Compound, Space group, Case, Functional, Result
Co2Cu4AgMg, "Pmm2, No. 25", on the lattice of Co2Cu4AgAl, DFT-PBEsol, N(E) within ~0.2 eV of EF 0.854 states/eV per atom; spin polarisation in the vicinity of the Fermi level -63.04 %; maximum site-projected spin moment 1.402 μB
Pb5Si4C3, Pm, at 2 GPa, LAK, N(E) within ~0.4 eV of EF 0.218 states/eV per atom